formula, symmetry, case, method, result
Nb1 Ru5 Ti4, "P4/m, no. 83", "(101) slab, 8.4 Å slab", LDA, "near-Fermi-level density of states (DOS, window half-width ≈ 0.2 eV) 0.778 states/eV per atom"
L10 NiPt, "P4/mmm, no. 123", "(110) slab, 5.7 Å slab", vdW-DF-cx, "near-Fermi-level density of states (DOS, window half-width ≈ 0.2 eV) 1.726 states/eV per atom; electron spin polarization in an energy window around EF -44.75 %; largest atomic spin magnetic moment 0.817 μB"